First-principles data

MgZn2S2Se in I-4m2; GGA-PBEsol (remark: without LO-TO splitting); maximum zone-center phonon frequency (no LO-TO splitting): 363 cm-1
Y₃TiO in No. 221; r²SCAN; mean atomic volume: 22 Å³ per atom
SnZrICl5 in P1; PET-OMAD-S (machine-learned potential); formation energy per atom: -1.4 eV per atom
IrAlS in No. 31, with the lattice vectors of IrGaS; DD-r2SCANH; computed smallest direct gap: 1.409 eV
CdBr2 in P3m1; DD-RSH-CAM; computed band gap: 5.3 eV; vs measured: CdBr2 (R-3m): band gap 4.47 eV
MgRhSi in No. 189; BLYP; mean atomic volume: 16 Å³ per atom
WRu₂Ni in No. 123, +2% axial strain in the [001] direction; r2SCAN+rVV10; mean density of states in a window of roughly ±0.2 eV centred on EF: 0.534 states/eV per atom; mean Fermi velocity ⟨vF⟩: 4.941 10⁵ m/s; strain energy per atom: 4.036 meV atom⁻¹; uniaxial stress (+ tensile, − compressive): 5.047 GPa
Sr4Sc4In3Ga in I4mm, +2% uniaxial strain along [110]; LDA; mean density of states in a window of roughly ±0.4 eV centred on EF: 0.789 states/eV per atom